First-principles data

vdW-DF-cx gives ZrTiSe4 (P2/m) (-1% biaxial strain in the (001) plane) a near-Fermi-level density of states (DOS, window half-width ≈ 0.2 eV) of 0.207 states/eV per atom. rSCAN gives AgMg3Y4 (P4/mmm, No. 123) (-1.5% biaxial strain parallel to (110)) a near-Fermi-level density of states (DOS, window half-width ≈ 0.2 eV) of 0.969 states/eV per atom. MS-PBEl gives Ag2AuSn4 (R-3m, No. 166) (at 2.5 GPa) a near-Fermi-level density of states (DOS, window half-width ≈ 0.2 eV) of 0.414 states/eV per atom. HSE06 hybrid DFT gives HfZn5Zr4 (P4/mmm, No. 123) (uniaxial strain ε = +1.6% along [100]) a near-Fermi-level density of states (DOS, window half-width ≈ 0.2 eV) of 0.196 states/eV per atom, an E_strain of 0.979 meV per atom and a tension-positive uniaxial stress of 1.111 GPa. HSE12s predicts that hexagonal WC (P-6m2) (+1.5% uniaxial strain along [11-20]) has a near-Fermi-level density of states (DOS, window half-width ≈ 0.2 eV) of 0.095 states/eV per atom, an E_strain of 5.122 meV per atom and a tension-positive uniaxial stress of 10.52 GPa. HISS gives BaNiCu2 (R-3m) a near-Fermi-level density of states (DOS, window half-width ≈ 0.2 eV) of 0.376 states/eV per atom and a mean carrier speed at the Fermi energy of 6.500 10⁵ m/s. HSE06 hybrid DFT predicts that hcp Fe (uniaxial strain ε = +3% along [1-100]) has a near-Fermi-level density of states (DOS, window half-width ≈ 0.2 eV) of 0.836 states/eV per atom, a mean carrier speed at the Fermi energy of 5.057 10⁵ m/s, an E_strain of 15.04 meV per atom and a tension-positive uniaxial stress of 15.85 GPa. optB86b-vdW predicts that NbTiMoS6 (P3m1) (remark: doubtful: the average over energy may be far from the value at the Fermi level itself, and can even change the other way) has a near-Fermi-level density of states (DOS, window half-width ≈ 0.2 eV) of 0.473 states/eV per atom. HSE06 hybrid DFT predicts that InRu4Zr5 (P4/mmm, No. 123) (uniaxial strain ε = +1.2% along [100]) (remark: doubtful) has a near-Fermi-level density of states (DOS, window half-width ≈ 0.2 eV) of 0.206 states/eV per atom. DFT (PBEsol) predicts that C4MoTi2Zr2 (Cm, No. 8) (-1.5% biaxial strain parallel to (001)) has a near-Fermi-level density of states (DOS, window half-width ≈ 0.2 eV) of 0.444 states/eV per atom, an E_strain of 8.811 meV per atom and an average in-plane normal stress (+ tensile, − compressive) of -7.721 GPa. HSE06 hybrid DFT gives Co3PdPt (Imm2, No. 44) a near-Fermi-level density of states (DOS, window half-width ≈ 0.2 eV) of 0.321 states/eV per atom, a DOS spin polarization near EF of -25.14 % and a largest single-site spin moment (m_max) of 2.239 Bohr magnetons. DFT-LDA gives Co2Nb3NiSi3 (P3m1, No. 156) (uniaxial strain ε = +2% along [0001]) a near-Fermi-level density of states (DOS, window half-width ≈ 0.2 eV) of 0.410 states/eV per atom.